* trigonal In2GaAlP4 (P3m1): PET-OMAD-S (machine-learned potential) lowest zone-center optical phonon frequency (negative if imaginary) 44.90 cm⁻¹
* tetragonal BaMgAsBr (P4/nmm): vdW-DF2 lowest zone-center optical phonon frequency (negative if imaginary) 39.08 cm⁻¹
* trigonal AlIr2Sn2 (P-3m1): HSE06 lowest zone-center optical phonon frequency (negative if imaginary) 87.55 cm⁻¹
* tetragonal Mg2AuNi (P4/mmm): LDA lowest zone-center optical phonon frequency (negative if imaginary) 87.84 cm⁻¹
* orthorhombic Si3C (Imm2), (001)-plane biaxial strain: -4.5%, cell clamped out of plane: r2SCAN lowest zone-center optical phonon frequency (negative if imaginary) 56.16 cm⁻¹
* orthorhombic B4AlSb3As2 (Imm2): PET-MAD-S 1.6 (machine-learned potential) lowest zone-center optical phonon frequency (negative if imaginary) 77.68 cm⁻¹
* tetragonal FeTl3 (P42/mnm): MACE-MPA-0 (machine-learned potential) lowest zone-center optical phonon frequency (negative if imaginary) 17.88 cm⁻¹
* tetragonal YbNi2Si2 (I4/mmm), +0.75% equibiaxial strain in (100): r2SCAN lowest zone-center optical phonon frequency (negative if imaginary) 128.4 cm⁻¹